{"compound": "ScFeAl", "space_group": "Amm2", "method": "DFT (r2SCAN)", "volume [Å³ per atom]": 16.2}
{"compound": "ordered AuI1.5Cl0.5(121) slab", "space_group": "P-1", "method": "r²SCAN+rVV10", "remark": "perhaps lowered by a distortion", "surface energy [J/m²]": 0.22}